Calculated properties

| formula | symmetry | system | method | computed energy of the lowest unoccupied state relative to the highest occupied state [eV] |
|---|---|---|---|---|
| 2H-WS2 | P63/mmc, #194 | As on the S site (AsS), +3% biaxial strain in the (0001) plane, 1/16 doping | optB88-vdW | 0.000 |